At the r²SCAN + Kubo-Greenwood on PBEsol geometries level, V randomly substituted for W in wolfram (W) (Im-3m) (6.0 defects per 100 lattice sites, static lattice, directionally averaged) (remark: the extrapolation to zero broadening is over 20% unsure; spin-orbit coupling, which is left out, would probably raise it) shows a residual resistivity ρ0 of 0.82 micro-ohm cm and a residual resistivity per unit defect concentration of 0.14 μΩ cm per % of sites.
According to DFT (r2SCAN), diffusion of the Ti self-interstitial along the Σ13 (510)[001] symmetric tilt grain boundary in rock-salt TiN (remark: not checked against measurements) has an energy barrier to migration along [001] of 0.83 eV.
According to HSE06 ΔSCF on r²SCAN+rVV10 geometries, a surface In atom (bonded to 5 O, and to N of the adsorbate; 1.0 Å below the adsorbate-free surface's top heavy atom; one of 2 alike) beside intact adsorbed SiMe2(NMe2)2 on pristine bixbyite-type In2O3(111) (θ = 0.56 nm⁻²) (remark: its lab check passed, but had no case like this) has an indium 3d5/2 core-electron binding energy shift (ΔCEBE) from the same level in the substrate of 0.11 eV.
According to HSE06 (partly with r²SCAN force constants) + T-matrix and Boltzmann transport, Pt replacing Ga in gallium mononitride (GaN) (q = -1, S = 2/2, without phonon–carrier scattering, orientational average) (remark: the same calculation in r2SCAN missed its lab check on dopants that give free carriers; the defect's scattering is probably a little low; leaves out scattering by the defect's spin or reorientation; rough, as it's largely extrapolated to long waves) has a phonon thermal conductivity at 300 K and a defect density of 1 × 10²¹ cm⁻³ of 16.2 W/m·K.
At the hybrid DFT (HSE06) level, an interstitial Cl atom in aluminium nitride (AlN) (remark: a lower state may be missing; a further charge may be stable; this method missed its lab check) shows a lowest charge state that is stable of -1 e.
At the r²SCAN molecular dynamics level, the Ga primary knock-on atom (PKA) in gallium monophosphide (GaP) (F-43m) (individual trajectory, 144-atom cell, T = 0 K, struck atom bound to 4 P atoms and given 18.8 eV of kinetic energy, directed about 3° from [100] and 53° from the direction of a bonding partner, P atom 4.2 Å forward along the recoil axis at a lateral offset of 1.8 Å) shows a potential energy increase ΔU with respect to the ideal lattice after 59.41 fs of 10.50 eV, a potential energy increase ΔU with respect to the ideal lattice after 86.4 fs of 12.35 eV, a potential energy increase ΔU with respect to the ideal lattice after 132.57 fs of 13.61 eV, a potential energy increase ΔU with respect to the ideal lattice after 194.89 fs of 13.65 eV, a potential energy increase ΔU with respect to the ideal lattice after 294.03 fs of 12.53 eV and a potential energy increase ΔU with respect to the ideal lattice after 434.9 fs of 11.13 eV.
At the BEEF-vdW on rescaled rev-vdW-DF2 geometries level, one iridium atom incorporated on the titanium sublattice of Al3Ti at 1.3 Å below the aluminum-terminated (110) face (remark: the same calculation in rev-vdW-DF2 missed its lab check on pure metals) shows a substitutional energy of Ir at the Ti site (μ_Ir and μ_Ti from the pure solids) of -0.34 eV and a segregation energy relative to the equivalent site 4.0 Å below the surface (negative if this site is favored) of 0.00 eV.
At the PBE0-D3(BJ)/SMD//B3LYP-D4 level, the aqueous cleavage of the Si-Cl bond of Si(SiH3)3-Cl (a cluster model of silicon after a halogen's etch) by HF2⁻ (no further explicit waters, etchant at 1 mol/L, associative path) (remark: this method missed its lab check; no saddle was found, so a constrained structure stands in for it; in ωB97M-V/SMD it lies below a neighboring minimum, so is no barrier from that side; with so few waters the separated reactants lie too high, so the etchant seems too reactive) shows a relative Gibbs energy of TS1 (Si-F bond forming and H transfer, 25 °C, separated reactants taken as zero) of 31.4 kJ/mol.